YLuSc2O6 (space group R3, No. 146), neutral Y_i, 40-atom host supercell by r2SCAN meta-GGA → maximum atomic displacement in the host lattice 0.589 angstrom
TlNiGaF6 (space group P312, No. 149), neutral Ni_i, 27-atom host supercell by HSE06 hybrid DFT → maximum atomic displacement in the host lattice 0.154 angstrom